DFT results

According to r2SCAN+D3, a-Ge$_{33}$Se$_{56.3}$S$_{10.7}$ (remark: a learned potential made the glass) has a per-atom formation energy of -0.199 eV/atom. At the r2SCAN with HSE06's shift level, amorphous Sb27In19Se54 (remark: a learned potential made the glass; this method failed a lab check: Tauc gap, between like materials) shows a calculated Tauc-plot optical bandgap of 0.894 eV.